Computed values

| compound | symmetry | system | functional | remark | highest zone-center phonon frequency [cm-1] |
|---|---|---|---|---|---|
| MgY2SiO6 | R-3 | - | DFT (PBEsol) | without LO-TO splitting | 764 |
| Hg2Zn4TeSSe4 | C2 | +1.2% shear deformation between [100] and [010] | DFT (r2SCAN) | without LO-TO splitting | 289 |
| ZrAuGa2 | P4/mmm | at 1.5 GPa | PET-MAD-S 1.6 (machine-learned potential) | without LO-TO splitting | 235 |
| Ca2Al2S2Se3 | P-3m1 | - | r2SCAN+D3(BJ) | without LO-TO splitting | 581 |
| gupeiite (Fe3Si) | - | -0.8% [001] uniaxial strain | hybrid DFT (HSE06) | doubtful; without LO-TO splitting | 300 |
| NbW4Mo | C2/m | under 4 GPa | hybrid DFT (HSE06) | without LO-TO splitting | 286 |
| Pd2Pt2Al | C2/m | fixed Ni2Pt2Al cell | DFT (PBEsol) | without LO-TO splitting | 333 |
| RbKLi2Se2 | P4mm | (110) biaxial strain, ε∥ = +3%, ε⊥ = 0 | r2SCAN+D3(BJ) | without LO-TO splitting | 359 |
| ordered Mg0.75Zn0.25O | Cmmm | - | DFT (PBEsol) | without LO-TO splitting | 557 |
| LiZn2ScSe4 | I-42m | on the lattice of LiZn2GaSe4 | DFT (PBEsol) | without LO-TO splitting | 400 |
| ordered Cd0.2Zn0.8Se | I-4m2 | - | DFT (r2SCAN) | without LO-TO splitting | 236 |
| Sc2HfZn | P4/mmm | - | hybrid DFT (HSE06) | without LO-TO splitting | 193 |